compound	space group	functional	result
monoclinic Sc4Zr2Ga3N3	C2/c, No. 15	r2SCAN	Vzz(Zr) 2.07 ×10²¹ V/m²; electric field gradient asymmetry η at the zirconium nucleus 0.34; magnitude of CQ(Zr) 8.80 MHz; maximum zirconium nuclear quadrupole resonance (NQR) frequency 2.58 MHz
YZnIn	Imm2	r2SCAN	Vzz(Zn) 2.17 ×10²¹ V/m²; electric field gradient asymmetry η at the zinc nucleus 0.28; magnitude of CQ(Zn) 6.41 MHz; maximum zinc nuclear quadrupole resonance (NQR) frequency 1.89 MHz; Vzz(In) 11.1 ×10²¹ V/m²; electric field gradient asymmetry η at the indium nucleus 0.09
Pd2InSe3	P-3m1	r2SCAN	Vzz(In) -6.98 ×10²¹ V/m²; electric field gradient asymmetry η at the indium nucleus 0.00; magnitude of CQ(In) 130 MHz; maximum indium nuclear quadrupole resonance (NQR) frequency 21.7 MHz; Vzz(Se) -4.93 ×10²¹ V/m²; electric field gradient asymmetry η at the selenium nucleus 0.40
Nb6MnGa	Pm-3	r2SCAN	Vzz(Nb) 11.7 ×10²¹ V/m²; electric field gradient asymmetry η at the niobium nucleus 0.59; magnitude of CQ(Nb) 90.5 MHz; maximum niobium nuclear quadrupole resonance (NQR) frequency 14.6 MHz; Vzz(Mn) 0.00 ×10²¹ V/m²; Vzz(Ga) 0.00 ×10²¹ V/m²
tetragonal La2Sc2Si2O	I4/mmm, No. 139	r2SCAN	Vzz(La) 4.81 ×10²¹ V/m²; electric field gradient asymmetry η at the lanthanum nucleus 0.00; magnitude of CQ(La) 24.0 MHz; maximum lanthanum nuclear quadrupole resonance (NQR) frequency 5.14 MHz; Vzz(Sc) -2.37 ×10²¹ V/m²; electric field gradient asymmetry η at the scandium nucleus 0.09
monoclinic La3CuO6	P2/m, No. 10	r2SCAN	Vzz(Cu) -11.2 ×10²¹ V/m²; electric field gradient asymmetry η at the copper nucleus 0.08; magnitude of CQ(Cu) 59.8 MHz; maximum copper nuclear quadrupole resonance (NQR) frequency 29.9 MHz
monoclinic Rb2Rh2NpS6	C2/m, No. 12	r2SCAN	Vzz(Rb) -9.32 ×10²¹ V/m²; electric field gradient asymmetry η at the rubidium nucleus 0.17; magnitude of CQ(Rb) 30.1 MHz; maximum rubidium nuclear quadrupole resonance (NQR) frequency 15.1 MHz; Vzz(Rh) -0.91 ×10²¹ V/m²; electric field gradient asymmetry η at the rhodium nucleus 0.69
cubic Sc3AlO	Pm-3m, No. 221	r2SCAN	Vzz(Sc) -2.26 ×10²¹ V/m²; electric field gradient asymmetry η at the scandium nucleus 0.00; magnitude of CQ(Sc) 12.0 MHz; maximum scandium nuclear quadrupole resonance (NQR) frequency 2.58 MHz; Vzz(Al) 0.00 ×10²¹ V/m²; Vzz(O) 0.00 ×10²¹ V/m²